[r2SCAN] Rh3Tl [Pm-3m]: theoretical density = 13.71 g/cm^3, formation energy ΔE_cp relative to the most competing phases = 157 meV/atom, cohesion energy = 4.44 eV per atom, DOS(E_F) = 1.10 per eV per atom
[r2SCAN] YPtGe2 [Immm]: theoretical density = 9.23 g/cm^3, formation energy ΔE_cp relative to the most competing phases = -13 meV/atom, cohesion energy = 5.33 eV per atom, DOS(E_F) = 0.27 per eV per atom
[r2SCAN] Hf6NiSb2 [P-62m]: theoretical density = 12.36 g/cm^3, formation energy ΔE_cp relative to the most competing phases = -67 meV/atom, cohesion energy = 5.87 eV per atom, DOS(E_F) = 0.55 per eV per atom
[r2SCAN] GaIrO4 [I4_1md]: theoretical density = 8.75 g/cm^3, formation energy ΔE_cp relative to the most competing phases = -6 meV/atom, cohesion energy = 4.91 eV per atom, DOS(E_F) = 0.13 per eV per atom
[PBE] LuCo4B4 [P42/nmc]: theoretical density = 8.78 g/cm^3, formation energy ΔE_cp relative to the most competing phases = -9 meV/atom, cohesion energy = 5.98 eV per atom, DOS(E_F) = 0.63 per eV per atom
[r²SCAN+U] sodium tetrafluoroferrate [Cmcm]: theoretical density = 2.76 g/cm^3; vs experiment: NaFeF4 (NaNbO2F2 type, P21/c): density = 3.28 g/cm³ (single crystal, measured density)
[r²SCAN+rVV10] OsRhSb5Se [P1]: theoretical density = 8.39 g/cm^3, formation energy ΔE_cp relative to the most competing phases = 33 meV/atom, cohesion energy = 4.17 eV per atom
[r2SCAN] BaMn2ThO6 [P4/mmm]: theoretical density = 7.87 g/cm^3, formation energy ΔE_cp relative to the most competing phases = 81 meV/atom, cohesion energy = 6.02 eV per atom, DOS(E_F) = 0.09 per eV per atom
[r2SCAN] NaBaBO3 [C2/m]: theoretical density = 4.50 g/cm^3, cohesion energy = 5.71 eV per atom
[PBE] Hf2SbS5Br [P2_1/m]: theoretical density = 4.16 g/cm^3, formation energy ΔE_cp relative to the most competing phases = 23 meV/atom, cohesion energy = 4.76 eV per atom
[PBE] K2Ga3 [I4/mmm]: theoretical density = 3.32 g/cm^3, formation energy ΔE_cp relative to the most competing phases = 4 meV/atom, cohesion energy = 2.08 eV per atom
[r2SCAN] NiGeSe [Pca2_1]: theoretical density = 7.16 g/cm^3, cohesion energy = 3.99 eV per atom, DOS(E_F) = 0.05 per eV per atom
[PBE] LiSbF6 [P42/m]: theoretical density = 2.90 g/cm^3, formation energy ΔE_cp relative to the most competing phases = 19 meV/atom, cohesion energy = 3.89 eV per atom
[PBE] VRu2Ir5 [Cmmm]: theoretical density = 17.82 g/cm^3, formation energy ΔE_cp relative to the most competing phases = 93 meV/atom, cohesion energy = 7.13 eV per atom, DOS(E_F) = 0.96 per eV per atom
[PBE] Li2Pd [P6/mmm]: theoretical density = 4.71 g/cm^3, formation energy ΔE_cp relative to the most competing phases = -29 meV/atom, cohesion energy = 2.69 eV per atom, DOS(E_F) = 0.24 per eV per atom
[r²SCAN+rVV10] M-niobium(V) oxide: theoretical density = 4.47 g/cm^3, formation energy ΔE_cp relative to the most competing phases = 38 meV/atom, cohesion energy = 6.86 eV per atom; vs experiment: density = 4.4 g/cm³ (M, X-ray density); Nb2O5 (phase not stated): cohesive energy = 6.85 eV per atom (atomization enthalpy at 298 K, from measured heats, thermochemical cycle)
[PBE] ZIS [Cm]: theoretical density = 4.25 g/cm^3, formation energy ΔE_cp relative to the most competing phases = 65 meV/atom, cohesion energy = 3.14 eV per atom; vs experiment: ZnIn2S4 (layered hexagonal): density = 4.38 g/cm³
[r²SCAN+rVV10] iron antimonate [Pnc2]: theoretical density = 6.20 g/cm^3, formation energy ΔE_cp relative to the most competing phases = -71 meV/atom, cohesion energy = 4.85 eV per atom; vs experiment: FeSbO4 (rutile, P42/mnm): density = 6 g/cm³ (powder)
[r²SCAN+U] Tl2AlCrF6 [I4/mmm]: theoretical density = 6.50 g/cm^3, formation energy ΔE_cp relative to the most competing phases = 142 meV/atom
[r2SCAN] NaLi2PO4 [Cmc2_1]: theoretical density = 2.67 g/cm^3, formation energy ΔE_cp relative to the most competing phases = 42 meV/atom, cohesion energy = 4.86 eV per atom; vs experiment: NaLi2PO4 (nalipoite, Pnma): density = 2.58 g/cm³ (single crystal)
[r²SCAN+rVV10] boron trioxide [C2]: theoretical density = 2.48 g/cm^3, formation energy ΔE_cp relative to the most competing phases = 30 meV/atom, cohesion energy = 6.78 eV per atom; vs experiment: B2O3 (amorphous): density = 1.85 g/cm³ (annealed glass); B2O3 (phase not stated): cohesive energy = 6.467 eV per atom (heats of formation)
[r2SCAN] GdBiF6 [Amm2]: theoretical density = 7.66 g/cm^3, formation energy ΔE_cp relative to the most competing phases = 22 meV/atom, cohesion energy = 4.94 eV per atom
[r2SCAN] MnNi4In [P6_3mc]: theoretical density = 8.81 g/cm^3, formation energy ΔE_cp relative to the most competing phases = 74 meV/atom, cohesion energy = 4.17 eV per atom, DOS(E_F) = 1.10 per eV per atom
[r2SCAN] Nb7Re3Ru2Ge6 [P1]: theoretical density = 10.79 g/cm^3, cohesion energy = 6.16 eV per atom, DOS(E_F) = 0.31 per eV per atom